TASK gives defect complex of C_O and H near the interface of amorphous SiO₂ on amorphous InGaZnO₄ (z = 6.4 Å into amorphous InGaZnO₄, with z = 0 at interface 2) (remark: one site in one model; a metastable level in HSE06; the glass itself may hold the carrier; includes a wider rearrangement of the stack; an unsure charge correction; its depth differs with its charge; the same calculation in HSE06 missed its lab check) a (+4/+3) charge transition level above the a-InGaZnO₄ VBM of 0.67 eV.
HSE predicts that a single oxygen vacancy flanked by 2 N that substitute for 2 O, near the interface of amorphous Al₂O₃ on amorphous InGaZnO₄ (z = 0.7 Å into amorphous InGaZnO₄, with z = 0 at interface 2) (remark: one site in one model; a metastable level; the glass itself may hold the carrier; involves a charge at which two N have bonded as N2 or its anion; the defect moves or rebonds away from this site; includes a wider rearrangement of the stack; this method missed its lab check) has a (+2/+1) charge transition level above the a-InGaZnO₄ VBM of 1.77 eV.